DFT results

r²SCAN + SOC run on orthorhombic AgBaSe3Y in Cmcm, No. 63, hole-type charge carriers finished: Seebeck coefficient α for a doping density of 1e+18/cm³ at 900 K = 636 μV/K, Seebeck coefficient α for a doping density of 1e+19/cm³ at 900 K = 440 μV/K, Seebeck coefficient α for a doping density of 1e+20/cm³ at 900 K = 253 μV/K, Seebeck coefficient α for a doping density of 1e+21/cm³ at 900 K = 104 μV/K
r²SCAN + SOC run on monoclinic BaV2O6 (barium metavanadate) in C2/m, No. 12, conduction electrons (remark: The electrons are so heavy that they may hop rather than move in bands, which the calculation assumes) finished: Seebeck coefficient α for a doping density of 1e+18/cm³ at 900 K = -914 μV/K, Seebeck coefficient α for a doping density of 1e+19/cm³ at 900 K = -716 μV/K, Seebeck coefficient α for a doping density of 1e+20/cm³ at 900 K = -517 μV/K, Seebeck coefficient α for a doping density of 1e+21/cm³ at 900 K = -316 μV/K
r²SCAN + SOC run on triclinic C16H12Ag2N8 in P-1, No. 2, conduction electrons (remark: The electrons are so heavy that they may hop rather than move in bands, which the calculation assumes) finished: Seebeck coefficient α for a doping density of 1e+18/cm³ at 900 K = -714 μV/K, Seebeck coefficient α for a doping density of 1e+19/cm³ at 900 K = -516 μV/K, Seebeck coefficient α for a doping density of 1e+20/cm³ at 900 K = -316 μV/K, Seebeck coefficient α for a doping density of 1e+21/cm³ at 900 K = -101 μV/K
r²SCAN + SOC run on CuAlTeSe in Cc, electrons finished: Seebeck coefficient α for a doping density of 1e+18/cm³ at 900 K = -444 μV/K, Seebeck coefficient α for a doping density of 1e+19/cm³ at 900 K = -265 μV/K, Seebeck coefficient α for a doping density of 1e+20/cm³ at 900 K = -178 μV/K